Simulation summary

Within DFT (r2SCAN), Sc₂CoIr₅B₂ [P4/mbm, #127] is found to have a density of 14.25 g/cm³ and a cohesive energy of 6.83 eV/atom. KNiPdF₅ [Amm2, #38] was studied in r²SCAN+U, where its largest atomic moment equals 1.72 μB, its magnetisation equals 0.00 T and its lead of parallel spins over the best other order equals -143 meV per magnetic atom.